Calculated properties

W occupying Cu sites at the (211) twin boundary of θ-CuAl2, substituting on the most open Cu site, one solute atom per 0.74 nm²
functional: r2SCAN
remark: not checked against measurements
segregation energy from a substitutional site in bulk CuAl2 (negative if bound): -0.73 eV

Si substituting for Cu at the coincidence interface of Al-terminated θ-CuAl2(001) with Ta-terminated WC-type TaN(0001), one solute atom per 1.08 nm², matched at 3:15 surface cells, rotated by 15°, TaN strained by 0.1% and -3.7%
functional: RPBE
remark: not checked against measurements; an idealized interface, with no sites tried inside the TaN
segregation energy from a substitutional site in bulk CuAl2 (negative if bound) (most stable site): -0.33 eV

Ni substituted on the Al sublattice at the Al-terminated θ-CuAl2(001) ‖ O-terminated α-quartz SiO2(0001) coincidence interface, substituting for Al 3.0 Å from the interface plane, one solute atom per 1.08 nm², matched at 3:5 surface cells, rotated by 15°, SiO2 strained by 3.5% and -0.4%
functional: r2SCAN
remark: not checked against measurements; an idealized interface, with no sites tried inside the SiO2; the partner has distorted; may depend strongly on the coverage; the solute relaxes over 1 Å off that site
segregation energy from a substitutional site in bulk CuAl2 (negative if bound): -0.34 eV